Computed values

According to r2SCAN meta-GGA, a (010)-oriented surface of orthorhombic TiMoCo (space group Ima2, orthorhombic) (5.8 Å film) has a surface energy per unit area of 2.85 J m⁻². At the DFT (PBEsol) level, a (11-20)-oriented surface of rhombohedral MgSnAs<sub>2</sub> (space group R3m, rhombohedral) (4.3 Å film) shows a surface energy per unit area of 0.46 J m⁻². At the DFT (PBEsol) level, a (100)-oriented surface of tetragonal LiBeAs (space group P4/nmm, tetragonal) (11.2 Å film) shows a surface energy per unit area of 0.70 J m⁻². According to PET-OMat-S+D3(BJ) (machine-learned potential), the (100) surface of Sc3In2N5 (space group C2/m) (9.3 Å film) has a surface energy per unit area of 3.13 J m⁻². At the r2SCAN meta-GGA level, a (010)-oriented surface of alpha-LiBO<sub>2</sub> (8.7 Å film) shows a surface energy per unit area of 0.71 J m⁻². According to DFT (PBE), a (100)-oriented surface of tetragonal CuBiOTe (space group P4/nmm, tetragonal) (4.1 Å film) has a surface energy per unit area of 0.24 J m⁻². According to PET-MAD-S 1.6 (machine-learned potential), a (100)-oriented surface of tetragonal InPb<sub>4</sub>Te<sub>5</sub> (space group I4/mmm, tetragonal) (9.0 Å film) has a surface energy per unit area of 0.25 J m⁻². According to PET-OMAD-S (machine-learned potential), the (100) surface of rutile SnO2 (space group P42/mnm) (9.5 Å film) has a surface energy per unit area of 1.29 J m⁻². At the PET-OMat-S (machine-learned potential) level, a (11-20)-oriented surface of 9R-ZnS (space group R3m, rhombohedral) (3.8 Å film) shows a surface energy per unit area of 0.30 J m⁻². At the DFT (PBE) level, a (11-20)-oriented surface of rhombohedral Cd<sub>5</sub>SSe<sub>2</sub>Te<sub>2</sub> (space group R3m, rhombohedral) (6.7 Å film) shows a surface energy per unit area of 0.24 J m⁻². According to PET-MAD-S 1.6+D3(BJ) (machine-learned potential), a (110)-oriented surface of InP (12.6 Å film) has a surface energy per unit area of 0.85 J m⁻². As measured, the (110) surface of InP (F-43m) has a surface energy of 0.86 J/m² (single crystal, (110) face, indentation bend fracture). According to DFT (PBEsol), a (11-20)-oriented surface of trigonal InGaBP<sub>3</sub> (space group P3m1, trigonal) (7.5 Å film) has a surface energy per unit area of 0.41 J m⁻². At the DFT (PBEsol) level, the (11-20) surface of wurtzite AlN (space group P63mc) (4.7 Å film) shows a surface energy per unit area of 2.51 J m⁻². At the rev-vdW-DF2 level, the (010) surface of HfTaNbC3 (space group Imm2) (6.7 Å film) (remark: doubtful: it includes the strain energy of another functional's geometry) shows a surface energy per unit area of 1.92 J m⁻². At the DFT-LDA level, a (010)-oriented surface of orthorhombic SnHfS<sub>3</sub> (space group Pnma, orthorhombic) (3.7 Å film) shows a surface energy per unit area of 0.52 J m⁻². According to DFT (PBE), a (010)-oriented surface of beta-FeB (7.4 Å film) has a surface energy per unit area of 3.10 J m⁻².